Relaxed structures from a DFT study of Mn substituting for Al at the coincidence interface of RhAl(110) with O-terminated α-quartz SiO2(0001)

They can include metastable forms and reference structures, such as a clean host or a free molecule. Learned potentials proposed many of the starting structures, and made any amorphous part.

A periodic cell (Al61O72Rh61Si30), relaxed in r2SCAN with the first 38 atoms held:
224
Lattice="0 8.4245 0 -14.8926 0 0 0.5693 0.2004 23.4122" pbc="T T T"
Al -10.177 3.389 0.026
Al -4.3 7.672 0.021
Rh -2.67 1.131 0.125
Al -13.15 7.569 0.123
Rh -14.691 1.071 0.217
Rh -8.863 1.084 0.192
Rh -11.723 1.167 0.22
Rh -5.828 1.233 0.186
Rh -11.788 5.259 0.218
Rh -14.634 5.407 0.199
Rh -8.808 5.444 0.193
Rh -5.75 5.397 0.224
Rh -2.781 5.425 0.198
Si -7.641 7.001 20.704
Si -2.621 7.114 20.727
Si -10.2 2.523 20.787
Si -0.187 2.791 20.788
Si -5.125 2.963 20.756
Si -12.622 6.789 20.821
O -1.437 8.027 21.31
O -3.936 3.695 21.536
O -11.61 2.44 21.59
O -14.025 6.661 21.62
O -8.972 6.839 21.62
O -6.437 7.47 21.654
O -1.427 2.673 21.831
O -6.325 2.757 21.832
O -9.073 2.814 21.922
O -14.063 3.468 21.922
O -3.625 6.866 21.979
O -11.574 7.216 22.04
Al -0.347 7.653 22.608
Al -12.498 3.417 22.828
Al -9.851 7.687 22.899
Al -3.614 3.521 23.243
Al -6.742 3.625 23.315
Al -0.682 3.595 23.274
Al -6.664 7.776 23.361
Al -1.286 1.238 2.142
Al -7.281 1.258 2.134
Al -4.257 1.267 2.081
Rh -2.77 3.337 2.105
Rh -14.691 3.363 2.128
Al -7.257 5.482 2.128
Al -1.296 5.468 2.115
Al -10.228 1.247 2.175
Al -13.203 1.258 2.171
Rh -11.708 3.344 2.184
Rh -8.722 3.374 2.159
Rh -5.76 3.37 2.152
Al -13.199 5.448 2.195
Al -10.233 5.476 2.17
Al -4.264 5.466 2.151
Rh -14.703 7.539 2.188
Rh -11.684 7.564 2.185
Rh -8.733 7.578 2.187
Rh -5.759 7.595 2.157
Rh -2.79 7.594 2.159
Rh -5.762 1.268 4.244
Rh -2.782 1.274 4.239
Al -13.199 3.358 4.216
Al -10.23 3.367 4.228
Al -7.242 3.373 4.219
Al -4.269 3.363 4.188
Al -1.284 3.361 4.179
Rh -2.779 5.461 4.234
Al -13.2 7.569 4.212
Al -7.259 7.584 4.219
Al -4.262 7.587 4.201
Al -1.299 7.568 4.217
Rh -14.689 1.25 4.252
Rh -11.708 1.258 4.288
Rh -8.737 1.281 4.281
Rh -14.697 5.465 4.272
Rh -11.708 5.474 4.287
Rh -8.73 5.474 4.28
Rh -5.763 5.489 4.258
Al -10.207 7.576 4.254
Al -1.293 1.249 6.344
Al -4.282 1.261 6.346
Rh -14.687 3.359 6.302
Rh -11.711 3.372 6.344
Rh -8.738 3.38 6.346
Rh -5.772 3.381 6.313
Rh -2.785 3.364 6.285
Rh -14.685 7.573 6.32
Rh -11.716 7.581 6.343
Rh -5.77 7.591 6.322
Rh -2.785 7.584 6.288
Al -13.194 1.253 6.374
Al -10.218 1.266 6.404
Al -7.246 1.264 6.382
Al -13.203 5.47 6.388
Al -10.218 5.473 6.398
Al -7.244 5.486 6.399
Al -4.272 5.48 6.351
Al -1.3 5.474 6.363
Rh -8.728 7.59 6.353
Al -1.26 3.337 8.349
Rh -14.671 1.228 8.409
Rh -2.795 1.235 8.358
Rh -11.709 1.272 8.444
Rh -5.757 1.258 8.433
Al -13.222 3.363 8.438
Al -7.26 3.374 8.445
Al -4.332 3.372 8.371
Rh -2.803 5.48 8.352
Rh 0.201 5.47 8.425
Al -10.244 7.58 8.444
Al -4.311 7.573 8.418
Al -1.264 7.575 8.425
Rh -8.726 1.259 8.462
Al -10.221 3.372 8.49
Rh -11.713 5.458 8.455
Rh -8.724 5.493 8.453
Rh -5.76 5.506 8.46
Al -13.213 7.564 8.471
Al -7.221 7.598 8.522
Rh -2.791 3.475 10.229
Rh -11.784 3.275 10.408
Rh -8.728 3.337 10.412
Rh -5.789 3.295 10.377
Rh 0.107 3.369 10.358
Rh -2.755 7.419 10.36
Rh -11.753 7.517 10.392
Rh -8.79 7.515 10.403
Rh 0.172 7.437 10.492
Rh -5.669 7.587 10.538
Al -4.153 1.258 10.633
Al -13.318 1.221 10.712
Rh -1.373 1.189 10.703
Al -10.265 1.307 10.671
Al -7.238 5.574 10.684
Al -13.217 5.423 10.77
Al -10.186 5.44 10.778
Al -7.182 1.226 10.877
Al -1.324 5.371 10.896
Al -4.222 5.444 11.094
O -9.883 0.285 12.087
O -6.936 4.544 12.098
O -12.637 4.476 12.188
O -13.279 1.429 12.436
Al -2.536 2.487 12.367
O -3.952 1.416 12.506
O -10.373 5.659 12.511
O -7.659 1.482 12.555
Al -1.707 7.506 12.583
O -5.508 7.793 12.707
O -4.571 5.291 12.812
O -1.413 5.666 12.756
O -0.109 7.946 13.073
Si -8.796 0.596 13.283
Si -11.497 4.838 13.319
Si -5.965 4.738 13.412
Si -4.486 0.237 13.509
Si -13.911 0.584 13.634
O -2.424 3.381 13.781
O -8.171 7.672 13.896
O -10.79 3.541 13.974
O -2.979 7.845 13.978
O -5.601 3.321 14.087
Si -1.565 4.688 14.067
O -12.715 8.21 14.38
O -9.575 1.306 14.504
O -6.821 5.543 14.545
O -12.247 5.621 14.511
O -0.151 4.152 14.633
O 0.209 1.514 14.71
O -4.883 0.951 14.895
Si -7.713 6.759 15.135
Si -10.263 2.594 15.163
O -2.286 5.583 15.188
Si -12.649 6.926 15.349
Si -5.34 2.435 15.39
Si -2.783 7.066 15.492
Si -0.14 2.819 15.571
O -9.069 6.351 15.951
O -14.104 6.746 16.04
O -11.536 2.185 16.074
O -6.724 2.288 16.184
O -9.179 3.283 16.152
O -4.212 7.01 16.16
O -6.789 7.527 16.229
O -1.563 2.591 16.286
O -4.191 3.066 16.341
O -1.638 7.774 16.375
O -11.554 7.157 16.502
O -13.944 3.082 16.712
Si -7.873 2.989 17.058
Si -10.064 6.964 17.074
Si -0.277 7.26 17.129
Si -5.467 7.358 17.127
Si -12.462 2.8 17.234
Si -2.836 2.926 17.21
O -7.383 4.407 17.641
O -9.588 8.418 17.588
O -11.892 4.202 17.784
O -5.174 0.319 17.898
O -2.555 4.303 18.015
O 0.302 8.526 17.951
O -0.573 6.031 18.13
O -5.564 6.154 18.192
O -2.982 1.727 18.279
O -8.16 2.021 18.317
O -12.548 1.742 18.449
O -10.133 6.011 18.391
Si -6.456 4.974 18.832
Si -8.871 0.687 18.853
Si -4.054 0.751 18.985
Si -11.073 4.859 19.002
Si -1.428 4.948 18.971
Si -13.596 0.698 19.073
O -5.538 3.793 19.426
O -0.446 3.786 19.549
O -3.305 7.832 19.459
O -7.83 8.079 19.509
O -10.182 3.744 19.732
O -12.712 7.945 19.722
O -9.92 1.129 20.016
O -7.351 5.558 20.036
O -12.12 5.44 20.11
O 0.434 1.423 20.233
O -2.095 5.671 20.235
O -4.712 1.476 20.254

A periodic cell (Al60MnO72Rh61Si30, net moment 4.1 μB), relaxed in r2SCAN with the first 38 atoms held:
224
Lattice="0 8.4245 0 -14.8926 0 0 0.5693 0.2004 23.4122" pbc="T T T"
Al -10.177 3.389 0.026
Al -4.3 7.672 0.021
Rh -2.67 1.131 0.125
Al -13.15 7.569 0.123
Rh -14.691 1.071 0.217
Rh -8.863 1.084 0.192
Rh -11.723 1.167 0.22
Rh -5.828 1.233 0.186
Rh -11.788 5.259 0.218
Rh -14.634 5.407 0.199
Rh -8.808 5.444 0.193
Rh -5.75 5.397 0.224
Rh -2.781 5.425 0.198
Si -7.641 7.001 20.704
Si -2.621 7.114 20.727
Si -10.2 2.523 20.787
Si -0.187 2.791 20.788
Si -5.125 2.963 20.756
Si -12.622 6.789 20.821
O -1.437 8.027 21.31
O -3.936 3.695 21.536
O -11.61 2.44 21.59
O -14.025 6.661 21.62
O -8.972 6.839 21.62
O -6.437 7.47 21.654
O -1.427 2.673 21.831
O -6.325 2.757 21.832
O -9.073 2.814 21.922
O -14.063 3.468 21.922
O -3.625 6.866 21.979
O -11.574 7.216 22.04
Al -0.347 7.653 22.608
Al -12.498 3.417 22.828
Al -9.851 7.687 22.899
Al -3.614 3.521 23.243
Al -6.742 3.625 23.315
Al -0.682 3.595 23.274
Al -6.664 7.776 23.361
Al -1.287 1.239 2.145
Al -7.278 1.261 2.138
Al -4.256 1.268 2.084
Rh -2.77 3.339 2.111
Rh -14.691 3.365 2.13
Al -7.255 5.484 2.131
Al -1.296 5.47 2.117
Al -13.204 1.26 2.172
Al -10.227 1.25 2.177
Rh -11.708 3.346 2.187
Rh -8.719 3.376 2.161
Rh -5.759 3.371 2.157
Al -13.199 5.45 2.196
Al -10.232 5.478 2.17
Al -4.263 5.468 2.154
Rh -14.704 7.541 2.191
Rh -11.683 7.566 2.185
Rh -8.731 7.582 2.187
Rh -5.757 7.597 2.162
Rh -2.79 7.596 2.164
Rh -2.782 1.274 4.25
Al -13.201 3.361 4.222
Al -10.227 3.371 4.229
Al -7.234 3.376 4.23
Al -4.269 3.364 4.197
Al -1.282 3.362 4.184
Rh -2.778 5.462 4.243
Al -13.199 7.573 4.214
Al -7.256 7.588 4.222
Al -4.259 7.588 4.21
Al -1.3 7.571 4.224
Rh -14.69 1.254 4.257
Rh -11.708 1.262 4.288
Rh -8.732 1.286 4.282
Rh -5.757 1.269 4.256
Rh -14.697 5.468 4.274
Rh -11.706 5.478 4.287
Rh -8.728 5.477 4.281
Rh -5.758 5.49 4.266
Al -10.205 7.581 4.254
Rh -14.691 3.366 6.312
Rh -11.706 3.377 6.342
Rh -8.735 3.387 6.349
Rh -5.758 3.381 6.339
Rh -2.783 3.367 6.3
Rh -14.685 7.579 6.322
Rh -11.714 7.588 6.342
Rh -8.724 7.596 6.349
Rh -5.765 7.591 6.333
Rh -2.786 7.578 6.311
Al -13.193 1.26 6.379
Al -10.214 1.271 6.403
Al -7.241 1.27 6.39
Al -4.279 1.265 6.363
Al -1.29 1.255 6.352
Al -13.202 5.476 6.383
Al -10.217 5.482 6.401
Al -7.241 5.489 6.392
Al -4.266 5.477 6.367
Al -1.298 5.473 6.368
Rh -14.675 1.246 8.423
Rh -2.775 1.229 8.385
Rh -11.703 1.279 8.438
Al -1.29 3.344 8.38
Al -13.211 3.369 8.431
Al -7.256 3.376 8.438
Al -4.271 3.368 8.428
Rh -2.79 5.475 8.394
Rh 0.199 5.48 8.421
Al -4.321 7.576 8.435
Al -1.241 7.587 8.43
Rh -8.726 1.261 8.454
Rh -5.752 1.26 8.456
Al -10.22 3.397 8.501
Rh -11.728 5.47 8.451
Rh -8.717 5.516 8.456
Rh -5.754 5.495 8.468
Al -13.215 7.579 8.474
Al -10.244 7.578 8.453
Al -7.221 7.608 8.523
Rh 0.121 3.406 10.345
Rh -11.784 3.257 10.413
Rh -8.694 3.307 10.397
Rh -5.737 3.304 10.411
Rh -2.799 3.423 10.365
Rh -2.748 7.478 10.352
Rh -11.76 7.574 10.399
Rh -8.783 7.554 10.419
Rh 0.172 7.437 10.499
Rh -5.696 7.593 10.551
Al -13.314 1.227 10.716
Al -4.096 1.223 10.691
Al -10.252 1.316 10.694
Rh -1.353 1.251 10.671
Al -7.272 5.559 10.658
Al -1.329 5.395 10.827
Al -13.194 5.451 10.756
Mn -10.18 5.459 10.779
Al -7.174 1.257 10.912
Al -4.256 5.505 10.871
O -9.806 0.319 12.115
O -12.578 4.508 12.164
O -7.088 4.649 12.188
O -13.401 1.488 12.443
O -4.09 1.414 12.542
O -7.546 1.451 12.641
Al -4.004 3.247 12.65
O -10.348 5.76 12.604
Al -1.777 7.458 12.564
O -4.588 5.083 12.681
O -1.44 5.641 12.7
O -5.466 7.597 12.795
O -0.209 7.995 13.021
Si -8.735 0.6 13.325
Si -11.459 4.847 13.321
Si -6.062 4.813 13.409
Si -4.51 0.176 13.525
Si -13.962 0.557 13.613
O -2.559 3.365 13.565
O -10.733 3.524 13.916
Si -1.636 4.595 13.949
O -8.14 7.651 13.935
O -5.452 3.331 13.987
O -3 7.815 13.987
O -12.749 8.099 14.237
O -9.53 1.308 14.547
O -0.235 4.008 14.49
O -12.248 5.528 14.56
O -6.778 5.514 14.665
O 0.25 1.399 14.814
O -4.937 0.933 14.899
Si -10.283 2.595 15.149
O -2.32 5.507 15.107
Si -7.716 6.761 15.192
Si -12.656 6.891 15.302
Si -5.357 2.416 15.384
Si -0.177 2.762 15.533
Si -2.789 6.989 15.472
O -11.607 2.216 16.002
O -6.804 2.41 16.034
O -9.069 6.334 15.98
O -14.101 6.737 16.018
O -4.225 6.958 16.142
O -1.63 2.566 16.206
O -9.258 3.303 16.195
O -4.232 3.063 16.338
O -6.791 7.537 16.271
O -11.554 7.202 16.433
O -1.653 7.687 16.366
O -14.008 3.134 16.677
Si -7.915 3.018 17.041
Si -10.095 6.97 17.067
Si -0.274 7.226 17.118
Si -5.45 7.342 17.138
Si -12.523 2.81 17.188
Si -2.849 2.924 17.188
O -7.396 4.412 17.648
O -9.603 8.415 17.586
O -11.937 4.187 17.782
O -5.146 0.319 17.874
O -2.547 4.304 17.974
O 0.265 8.498 17.953
O -0.543 5.993 18.118
O -5.556 6.145 18.205
O -2.982 1.737 18.267
O -8.108 1.984 18.26
O -12.595 1.719 18.376
O -10.193 6.011 18.372
Si -8.858 0.682 18.836
Si -6.46 4.97 18.841
Si -4.044 0.755 18.983
Si -11.108 4.843 18.995
Si -1.429 4.938 18.958
Si -13.616 0.683 19.056
O -5.542 3.785 19.419
O -0.462 3.772 19.542
O -3.298 7.839 19.456
O -7.826 8.069 19.495
O -10.195 3.738 19.716
O -12.716 7.943 19.712
O -9.901 1.145 19.993
O -7.356 5.554 20.038
O -12.138 5.431 20.112
O 0.436 1.427 20.22
O -4.715 1.478 20.241
O -2.109 5.673 20.207

A periodic cell (Al60MnO72Rh61Si30, net moment 4 μB), relaxed in r2SCAN with the first 38 atoms held:
224
Lattice="0 8.4245 0 -14.8926 0 0 0.5693 0.2004 23.4122" pbc="T T T"
Al -10.177 3.389 0.026
Al -4.3 7.672 0.021
Rh -2.67 1.131 0.125
Al -13.15 7.569 0.123
Rh -14.691 1.071 0.217
Rh -8.863 1.084 0.192
Rh -11.723 1.167 0.22
Rh -5.828 1.233 0.186
Rh -11.788 5.259 0.218
Rh -14.634 5.407 0.199
Rh -8.808 5.444 0.193
Rh -5.75 5.397 0.224
Rh -2.781 5.425 0.198
Si -7.641 7.001 20.704
Si -2.621 7.114 20.727
Si -10.2 2.523 20.787
Si -0.187 2.791 20.788
Si -5.125 2.963 20.756
Si -12.622 6.789 20.821
O -1.437 8.027 21.31
O -3.936 3.695 21.536
O -11.61 2.44 21.59
O -14.025 6.661 21.62
O -8.972 6.839 21.62
O -6.437 7.47 21.654
O -1.427 2.673 21.831
O -6.325 2.757 21.832
O -9.073 2.814 21.922
O -14.063 3.468 21.922
O -3.625 6.866 21.979
O -11.574 7.216 22.04
Al -0.347 7.653 22.608
Al -12.498 3.417 22.828
Al -9.851 7.687 22.899
Al -3.614 3.521 23.243
Al -6.742 3.625 23.315
Al -0.682 3.595 23.274
Al -6.664 7.776 23.361
Al -1.286 1.24 2.144
Al -7.278 1.261 2.138
Al -4.256 1.269 2.082
Rh -2.77 3.34 2.111
Rh -14.691 3.365 2.128
Al -7.254 5.484 2.131
Al -1.296 5.471 2.117
Al -13.203 1.26 2.172
Al -10.227 1.25 2.177
Rh -11.707 3.347 2.186
Rh -8.719 3.375 2.16
Rh -5.758 3.372 2.157
Al -13.199 5.451 2.195
Al -10.231 5.479 2.17
Al -4.263 5.469 2.154
Rh -14.704 7.542 2.189
Rh -11.682 7.567 2.185
Rh -8.73 7.582 2.188
Rh -5.757 7.597 2.162
Rh -2.79 7.596 2.164
Rh -2.783 1.275 4.247
Al -13.2 3.362 4.219
Al -10.225 3.372 4.227
Al -7.233 3.376 4.229
Al -4.269 3.365 4.196
Al -1.282 3.364 4.182
Rh -2.778 5.463 4.242
Al -13.198 7.573 4.213
Al -7.255 7.587 4.223
Al -4.258 7.588 4.21
Al -1.299 7.571 4.223
Rh -14.689 1.255 4.254
Rh -11.707 1.262 4.289
Rh -8.731 1.285 4.282
Rh -5.756 1.269 4.256
Rh -14.696 5.47 4.27
Rh -11.706 5.48 4.285
Rh -8.727 5.477 4.28
Rh -5.758 5.49 4.267
Al -10.204 7.581 4.255
Al -1.292 1.256 6.339
Rh -14.689 3.372 6.303
Rh -11.706 3.379 6.338
Rh -8.732 3.387 6.347
Rh -5.757 3.382 6.341
Rh -2.785 3.369 6.298
Rh -14.681 7.578 6.318
Rh -11.713 7.587 6.346
Rh -5.765 7.59 6.334
Rh -2.786 7.578 6.31
Al -13.194 1.262 6.378
Al -10.212 1.271 6.399
Al -7.238 1.27 6.391
Al -4.278 1.265 6.365
Al -13.198 5.477 6.387
Al -10.218 5.48 6.396
Al -7.241 5.488 6.396
Al -4.266 5.478 6.368
Al -1.295 5.476 6.367
Rh -8.723 7.594 6.354
Rh -2.767 1.229 8.382
Rh -11.697 1.287 8.441
Rh 0.197 1.255 8.398
Al -13.213 3.36 8.434
Al -7.256 3.377 8.443
Al -4.27 3.366 8.432
Al -1.294 3.352 8.371
Rh -2.791 5.477 8.394
Rh 0.205 5.481 8.417
Al -10.24 7.59 8.447
Al -4.318 7.579 8.438
Al -1.238 7.585 8.431
Rh -8.721 1.267 8.453
Rh -5.75 1.261 8.456
Al -10.218 3.38 8.484
Rh -11.711 5.462 8.456
Rh -8.723 5.505 8.45
Rh -5.755 5.495 8.474
Al -13.216 7.598 8.484
Al -7.219 7.606 8.523
Rh 0.103 3.423 10.337
Rh -11.767 3.29 10.415
Rh -8.716 3.333 10.398
Rh -5.744 3.301 10.413
Rh -2.797 3.419 10.364
Rh -11.745 7.516 10.392
Rh -8.78 7.539 10.407
Rh -2.746 7.481 10.356
Rh 0.175 7.403 10.497
Rh -5.696 7.597 10.553
Mn -13.304 1.238 10.727
Al -4.088 1.225 10.69
Rh -1.321 1.244 10.663
Al -10.275 1.299 10.693
Al -7.261 5.565 10.659
Al -13.21 5.434 10.779
Al -1.34 5.394 10.843
Al -10.183 5.462 10.769
Al -7.185 1.258 10.912
Al -4.251 5.506 10.874
O -9.838 0.313 12.124
O -12.607 4.477 12.181
O -7.083 4.646 12.185
O -4.078 1.415 12.541
O -13.391 1.574 12.525
O -10.346 5.66 12.513
O -7.576 1.453 12.635
Al -3.994 3.249 12.649
Al -1.764 7.464 12.57
O -4.586 5.086 12.684
O -1.429 5.647 12.717
O -5.465 7.607 12.798
O -0.208 8.032 13.028
Si -8.758 0.592 13.323
Si -11.46 4.815 13.306
Si -6.059 4.811 13.408
Si -4.502 0.18 13.527
Si -13.959 0.58 13.638
O -2.555 3.369 13.573
O -10.735 3.505 13.923
O -8.152 7.64 13.923
O -5.45 3.329 13.985
Si -1.629 4.595 13.961
O -2.995 7.815 13.989
O -12.747 8.105 14.242
O -0.231 4.003 14.503
O -12.207 5.548 14.539
O -9.538 1.29 14.561
O -6.777 5.514 14.661
O -4.928 0.938 14.9
O 0.249 1.386 14.865
O -2.317 5.506 15.117
Si -10.289 2.58 15.159
Si -7.714 6.763 15.186
Si -12.644 6.893 15.297
Si -5.356 2.418 15.385
Si -2.782 6.991 15.476
Si -0.178 2.763 15.555
O -11.615 2.21 16.012
O -6.805 2.41 16.03
O -9.063 6.334 15.982
O -14.087 6.721 16.015
O -4.216 6.965 16.149
O -1.635 2.574 16.22
O -9.262 3.293 16.2
O -4.238 3.069 16.344
O -6.785 7.543 16.257
O -11.548 7.202 16.436
O -1.638 7.687 16.363
O -14.011 3.147 16.698
Si -7.915 3.015 17.041
Si -10.089 6.971 17.069
Si -0.26 7.22 17.113
Si -5.45 7.345 17.135
Si -12.524 2.814 17.199
Si -2.857 2.931 17.197
O -7.398 4.41 17.647
O -9.598 8.418 17.585
O -11.928 4.192 17.78
O -5.152 0.32 17.877
O 0.281 8.493 17.947
O -2.553 4.31 17.983
O -0.539 5.992 18.116
O -5.562 6.146 18.199
O -2.99 1.741 18.273
O -8.101 1.983 18.264
O -12.592 1.729 18.391
O -10.186 6.015 18.377
Si -8.856 0.683 18.837
Si -6.461 4.969 18.839
Si -4.049 0.754 18.985
Si -11.102 4.846 18.996
Si -1.426 4.94 18.959
Si -13.613 0.684 19.059
O -5.541 3.786 19.419
O -0.461 3.773 19.543
O -3.301 7.838 19.456
O -7.824 8.068 19.495
O -10.192 3.739 19.718
O -12.713 7.945 19.715
O -9.9 1.146 19.993
O -7.356 5.554 20.038
O -12.136 5.432 20.112
O 0.431 1.424 20.219
O -4.719 1.476 20.245
O -2.103 5.676 20.209

A periodic cell (Al60MnO72Rh61Si30, net moment 4.6 μB), relaxed in r2SCAN with the first 38 atoms held:
224
Lattice="0 8.4245 0 -14.8926 0 0 0.5693 0.2004 23.4122" pbc="T T T"
Al -10.177 3.389 0.026
Al -4.3 7.672 0.021
Rh -2.67 1.131 0.125
Al -13.15 7.569 0.123
Rh -14.691 1.071 0.217
Rh -8.863 1.084 0.192
Rh -11.723 1.167 0.22
Rh -5.828 1.233 0.186
Rh -11.788 5.259 0.218
Rh -14.634 5.407 0.199
Rh -8.808 5.444 0.193
Rh -5.75 5.397 0.224
Rh -2.781 5.425 0.198
Si -7.641 7.001 20.704
Si -2.621 7.114 20.727
Si -10.2 2.523 20.787
Si -0.187 2.791 20.788
Si -5.125 2.963 20.756
Si -12.622 6.789 20.821
O -1.437 8.027 21.31
O -3.936 3.695 21.536
O -11.61 2.44 21.59
O -14.025 6.661 21.62
O -8.972 6.839 21.62
O -6.437 7.47 21.654
O -1.427 2.673 21.831
O -6.325 2.757 21.832
O -9.073 2.814 21.922
O -14.063 3.468 21.922
O -3.625 6.866 21.979
O -11.574 7.216 22.04
Al -0.347 7.653 22.608
Al -12.498 3.417 22.828
Al -9.851 7.687 22.899
Al -3.614 3.521 23.243
Al -6.742 3.625 23.315
Al -0.682 3.595 23.274
Al -6.664 7.776 23.361
Al -1.285 1.241 2.146
Al -7.277 1.261 2.138
Al -4.254 1.269 2.084
Rh -2.768 3.34 2.111
Rh -14.689 3.366 2.128
Al -7.253 5.484 2.131
Al -1.294 5.471 2.119
Al -13.203 1.261 2.173
Al -10.227 1.251 2.177
Rh -11.707 3.347 2.185
Rh -8.718 3.376 2.16
Rh -5.756 3.372 2.156
Al -13.198 5.45 2.197
Al -10.232 5.478 2.171
Al -4.261 5.469 2.155
Rh -14.702 7.541 2.19
Rh -11.682 7.566 2.185
Rh -8.73 7.582 2.187
Rh -5.755 7.597 2.162
Rh -2.787 7.596 2.164
Rh -2.779 1.276 4.25
Al -13.199 3.362 4.224
Al -10.226 3.372 4.228
Al -7.23 3.376 4.228
Al -4.265 3.365 4.197
Al -1.277 3.365 4.185
Rh -2.775 5.463 4.245
Al -13.197 7.574 4.215
Al -7.253 7.588 4.222
Al -4.254 7.589 4.211
Al -1.297 7.572 4.225
Rh -14.687 1.258 4.254
Rh -11.705 1.266 4.287
Rh -8.73 1.286 4.282
Rh -5.754 1.27 4.255
Rh -14.693 5.467 4.273
Rh -11.705 5.476 4.285
Rh -8.724 5.478 4.279
Rh -5.755 5.491 4.266
Al -10.202 7.581 4.254
Rh -14.685 3.37 6.311
Rh -11.703 3.381 6.343
Rh -8.728 3.387 6.345
Rh -5.754 3.382 6.338
Rh -2.779 3.369 6.301
Rh -14.693 7.581 6.308
Rh -11.696 7.589 6.327
Rh -5.761 7.591 6.332
Rh -2.785 7.58 6.313
Al -13.189 1.249 6.394
Al -10.211 1.273 6.403
Al -7.235 1.271 6.389
Al -4.275 1.266 6.364
Al -1.285 1.257 6.353
Al -13.197 5.492 6.408
Al -10.214 5.482 6.396
Al -7.238 5.489 6.394
Al -4.262 5.478 6.368
Al -1.29 5.476 6.374
Rh -8.715 7.597 6.353
Rh -2.774 1.229 8.386
Rh -14.685 1.276 8.425
Al -1.288 3.348 8.385
Al -13.206 3.376 8.435
Al -7.251 3.379 8.437
Al -4.267 3.368 8.428
Rh -8.715 5.507 8.448
Rh -2.79 5.477 8.398
Rh 0.188 5.461 8.442
Al -10.247 7.593 8.444
Al -4.318 7.578 8.434
Al -1.213 7.593 8.437
Rh -11.685 1.297 8.453
Rh -8.714 1.267 8.458
Rh -5.749 1.261 8.456
Al -10.206 3.378 8.487
Rh -11.686 5.452 8.473
Rh -5.752 5.494 8.472
Mn -13.2 7.576 8.504
Al -7.215 7.606 8.518
Rh -2.745 7.477 10.35
Rh -11.766 3.279 10.415
Rh -8.699 3.342 10.401
Rh -5.739 3.301 10.411
Rh -2.801 3.424 10.367
Rh 0.13 3.397 10.361
Rh -11.693 7.545 10.438
Rh -8.774 7.536 10.403
Rh 0.157 7.434 10.538
Rh -5.695 7.598 10.55
Al -13.287 1.204 10.708
Al -4.091 1.22 10.692
Al -10.236 1.328 10.694
Rh -1.356 1.255 10.671
Al -7.252 5.57 10.66
Al -10.169 5.446 10.771
Al -1.327 5.387 10.835
Al -13.195 5.466 10.762
Al -7.18 1.257 10.908
Al -4.254 5.508 10.874
O -9.837 0.312 12.118
O -12.628 4.487 12.173
O -7.088 4.652 12.189
O -13.418 1.498 12.429
O -4.091 1.412 12.543
O -10.364 5.668 12.51
O -7.572 1.447 12.632
Al -1.787 7.453 12.567
Al -4.004 3.245 12.65
O -4.588 5.084 12.683
O -1.449 5.637 12.709
O -5.472 7.6 12.801
O -0.213 7.995 13.011
Si -8.756 0.59 13.32
Si -11.48 4.819 13.299
Si -6.062 4.813 13.409
Si -4.513 0.177 13.529
Si -13.97 0.565 13.601
O -2.563 3.36 13.574
O -10.757 3.506 13.918
O -8.157 7.639 13.926
O -5.455 3.33 13.987
Si -1.643 4.592 13.957
O -3.003 7.814 13.99
O -12.753 8.113 14.227
O -0.24 4.012 14.5
O -12.221 5.554 14.533
O -9.538 1.298 14.55
O -6.778 5.515 14.665
O 0.238 1.401 14.804
O -4.937 0.935 14.902
O -2.33 5.504 15.114
Si -10.291 2.585 15.151
Si -7.718 6.762 15.189
Si -12.65 6.902 15.288
Si -5.359 2.418 15.386
Si -0.183 2.759 15.534
Si -2.79 6.989 15.476
O -11.608 2.204 16.012
O -6.806 2.412 16.033
O -9.068 6.332 15.981
O -14.093 6.736 16.007
O -4.224 6.965 16.15
O -1.634 2.56 16.21
O -9.262 3.301 16.188
O -4.236 3.066 16.341
O -6.792 7.543 16.262
O -11.551 7.211 16.423
O -1.646 7.685 16.361
O -14.011 3.124 16.677
Si -7.92 3.017 17.038
Si -10.097 6.971 17.064
Si -0.266 7.221 17.111
Si -5.456 7.345 17.138
Si -12.526 2.806 17.193
Si -2.853 2.924 17.191
O -7.403 4.41 17.649
O -9.604 8.414 17.586
O -11.942 4.187 17.78
O -5.155 0.32 17.879
O 0.273 8.493 17.948
O -2.546 4.303 17.976
O -0.537 5.987 18.109
O -5.565 6.145 18.2
O -2.988 1.736 18.268
O -8.112 1.983 18.257
O -12.596 1.722 18.386
O -10.2 6.011 18.368
Si -8.86 0.681 18.836
Si -6.465 4.968 18.84
Si -4.049 0.753 18.984
Si -11.112 4.842 18.994
Si -1.425 4.938 18.956
Si -13.617 0.681 19.058
O -5.543 3.785 19.419
O -0.46 3.773 19.542
O -3.302 7.837 19.456
O -7.826 8.069 19.494
O -10.197 3.737 19.714
O -12.716 7.943 19.713
O -9.901 1.145 19.994
O -7.358 5.554 20.039
O -12.14 5.43 20.112
O 0.43 1.424 20.219
O -4.717 1.477 20.244
O -2.104 5.677 20.203
